First-principles data

CsSn2F5 (Imm2) was studied in r²SCAN+rVV10, where its density equals 4.98 g/cm³, its energy above competing phases equals 29 meV/atom and its cohesive energy equals 4.13 eV/atom.

Within r²SCAN, YbZnSn (P63mc) is found to have a density of 8.69 g/cm³, an energy above competing phases of -81 meV/atom, a cohesive energy of 2.86 eV/atom and a states at Fermi level of 0.30 per eV per atom.